Simulation summary

| crystal | functional | V/N [A^3/atom] |
|---|---|---|
| trirutile magnesium bismuthate | DFT-HSE06 | 12.6 |